Simulation summary

Crystal & Symmetry & Theory & Remark & Result \\
\hline
Ca$_{8}$Rh$_{3}$Au$_{2}$ & Cmmm & r²SCAN & - & bulk modulus K 44 GPa \\
AcHgH$_{2}$F$_{8}$ & P$\bar{1}$ & r²SCAN & - & V$_{zz}$(Ac) 33.8 ×10²¹ V/m²; η$_{Q}$(Ac) 0.91; V$_{zz}$(H) 2.31 ×10²¹ V/m²; η$_{Q}$(H) 0.06; abs(C$_{Q}$) for H 0.159 MHz; highest pure quadrupole resonance frequency of hydrogen 0.122 MHz \\
Ca2SnI6 & P-31m & r2SCAN+rVV10 & - & V$_{zz}$(Ca) 0.151 ×10²¹ V/m²; η$_{Q}$(Ca) 0.00; abs(C$_{Q}$) for Ca 0.149 MHz; highest pure quadrupole resonance frequency of calcium 0.032 MHz; V$_{zz}$(Sn) 0.33 ×10²¹ V/m²; η$_{Q}$(Sn) 0.00 \\
CoPd2Se6 & C2/m & r2SCAN+rVV10 & - & real part of the dielectric constant at a wavelength of 633 nm 4.9; imaginary permittivity ε″ at 633 nm 21 \\
clathrate-I Na$_{4}$Si$_{23}$ & - & r²SCAN & - & lightness in the CIE L*a*b* color space 65; CIELAB red-green coordinate a* -4; CIELAB yellow-blue coordinate b* -9; colour coordinate C* (CIELAB) 10 \\
Ti$_{2}$AlB$_{6}$ & P6/mmm & r²SCAN & - & imaginary part of the interband dielectric function at 0.5 eV 17; imaginary part of the interband dielectric function at 0.75 eV 25; imaginary part of the interband dielectric function at 1 eV 32; imaginary part of the interband dielectric function at 1.25 eV 30; imaginary part of the interband dielectric function at 1.5 eV 25; imaginary part of the interband dielectric function at 2 eV 21 \\
Sc$_{4}$ZrP$_{5}$ & Immm & r²SCAN & - & bulk modulus K 111 GPa \\
anti-K2NiF4-type Ca$_{4}$Sb$_{2}$O & - & r2SCAN+rVV10 & - & elastic tensor component C$_{11}$ 116 GPa; elastic tensor component C$_{12}$ 26.5 GPa; elastic tensor component C$_{13}$ 29.0 GPa; elastic tensor component C$_{33}$ 99.2 GPa; elastic tensor component C$_{44}$ 32.0 GPa; elastic tensor component C$_{66}$ 46.7 GPa \\
Mn$_{3}$Sn(PO$_{4}$)$_{4}$ & Pm & r2SCAN+U & - & bulk modulus K 46 GPa \\
Sc$_{4}$FeGa$_{12}$ & Im$\bar{3}$m & r²SCAN & metallic, and in good metals electrons carry most of the heat & Pugh's ductility index (B/G) 1.81; compressional wave velocity 5.03 km s⁻¹; v$_{t}$ 2.84 km s⁻¹; Debye velocity 3.16 km s⁻¹; Debye temperature 368 K; glass limit of κ$_{lat}$ 0.91 W m⁻¹ K⁻¹ \\
RbBe2PuF8 & R32 & r²SCAN & - & calculated band gap E$_{g}$ 1.0 eV \\
half-Heusler GdAuPb & - & r²SCAN & - & electron occupation of the 6s subshell per lead atom 1.6; occupied Pb 6s band center relative to the Fermi level -9.02 eV; electron occupation of the 6p subshell per lead atom 3.0; occupied Pb 6p band center relative to the Fermi level -2.48 eV \\
YCoSn$_{2}$ & Cmcm & r²SCAN & - & magnitude of m$_{s}$(Co) with SOC 0.91 μB \\
Sr5Nb4O15 & P-3c1 & r2SCAN shifted to the HSE06 gap & - & n(0) 2.09; clamped-ion dielectric permittivity ε(∞) 4.38; 589 nm refractive index 2.15; birefringence in the long-wavelength limit 0.110; birefringence Δn at 589 nm 0.119; constringence 27 \\
BaSrLaNbO$_{6}$ & P222 & r²SCAN & - & hull distance 38 meV/atom; cohesive energy per atom 6.40 eV atom⁻¹; ρ$_{calc}$ 5.83 g cm⁻³ \\
Hf$_{5}$SnSb$_{2}$ & I4/mcm & r²SCAN & - & ρλ figure of merit along the worst transport axis 38.8 ×10⁻¹⁶ Ω m² \\
Sr$_{2}$In$_{3}$Sn$_{2}$ & C2/m & r²SCAN & - & shortest In–Sn distance 2.95 angstrom; shortest In–In bond length 2.97 angstrom; shortest Sr–Sn distance 3.40 angstrom \\
Sc2Mo & P4/nmm & r²SCAN & - & absorption cross section per unit volume of a small sphere in water from 400 to 700 nm 15 μm²/μm³; absorption cross section per unit volume of a small sphere in water from 700 to 1350 nm 5.4 μm²/μm³ \\
Ti$_{2}$RuGa$_{2}$ & P4/mbm & r²SCAN & - & electron occupation of the 3d subshell per titanium atom 2.9; occupied Ti 3d band center relative to the Fermi level -1.99 eV; electron occupation of the 4d subshell per ruthenium atom 7.3; occupied Ru 4d band center relative to the Fermi level -2.51 eV; electron occupation of the 4s subshell per gallium atom 1.1; occupied Ga 4s band center relative to the Fermi level -7.37 eV \\
Zr$_{2}$Ru$_{5}$B$_{2}$P & P4/mbm & r²SCAN & - & electron occupation of the 3p subshell per phosphorus atom 3.4; occupied P 3p band center relative to the Fermi level -5.21 eV \\
Cs4HfSe4 & I-42m & r2SCAN+rVV10 shifted to the HSE06 gap & - & RI at 589 nm (polarization ⊥ c) 2.06; refractive index n in the crystallographic c direction at λ = 589 nm 2.07 \\
Ru$_{2}$GeSi & P4/mmm & r²SCAN & - & density of states at the Fermi energy 0.15 per eV per atom \\
Nd$_{3}$Os & Pnma & r²SCAN & - & avg. Bader charge (Nd) 0.82 e; avg. Bader charge (Os) -2.47 e \\
NaGa$_{2}$VO$_{6}$ & C2/c & r²SCAN & - & electron occupation of the 4s subshell per gallium atom 0.5; mean energy of the filled gallium 4s states measured from the valence band edge -5.54 eV; electron occupation of the 4p subshell per gallium atom 0.7; mean energy of the filled gallium 4p states measured from the valence band edge -3.38 eV; electron occupation of the 3d subshell per vanadium atom 2.9; mean energy of the filled vanadium 3d states measured from the valence band edge -3.54 eV \\